When Rb2MgCl2Br2 [I4/mmm] is calculated with DFT-r2SCAN, the lattice constant a is 5.022 Å and the lattice constant c is 17.02 Å.
We ran DFT-PBEsol on a Pb substitutional on Al (next to 4 P) in Al4 N1 P3 [Amm2] (1-in-24 replacement) (remark: doubtful) and found that its substitution energy is 2.5 eV.
We ran HISS on the (11-20) face of Ge4 Se4 Sn1 Te1 [R3m] (4.0 Å thick film) and found that its electron affinity is 3.8 eV.
When a Pd substitutional on Ir in Al1 Ir2 Mg3 Y3 [P31m] (1-in-6 replacement) is calculated with vdW-DF3-opt2, the density of states within about 0.4 eV of the Fermi level is 0.632 states/eV per atom.
We ran DFT-PBEsol on Sr3CaGe2S8 [C2] and found that its mean electron effective mass is 0.58 electron masses.
We ran DFT-r2SCAN on the (001) face of Mn2 S4 V1 [C2/m] (15.6 Å thick film) and found that its density of states within about 0.2 eV of the Fermi level is 0.430 states/eV per atom, its spin polarisation near the Fermi level is 99.93 % and its largest spin moment on one atom is 4.159 μB.
We ran HSE06+D3 on Ga4 S3 Te1 [Cm] and found that its volume is 25 Å³ per atom.
We ran DFT-r2SCAN on the (100) face of Al1 Cu3 Pt4 [C2/m] (7.9 Å thick film) and found that its surface energy is 2.0 J/m².